Crystal & Space group & Case & Functional & Remark & Voronoi atomic spin population ρ [electrons] \\
\hline
4H-SiC & P63mc & O on C's site next to O on C's site, 4H polytype, charge +1, spin 1/2, on the hexagonal site of C and the hexagonal site of C, about C1 symmetry, nucleus: Si with 1 O at 1.68 Å, 2 C at 1.87 to 1.88 Å and 1 Si at 2.36 Å, 3.06 Å from the atom with the most spin & PBEsol on HSE06 geometries & this charge is never the stable one & 0.078 \\
Si & - & Tc$_{i}$ center, charge 0, spin 1/2, about D2d symmetry, nucleus: Si with 4 Si at 2.35 to 2.39 Å and 1 Tc at 2.74 Å, 2.74 Å from the atom with the most spin, mean of 4 alike & DD-PBE0 on HSE06 geometries & sensitive to the k-mesh & 0.008 \\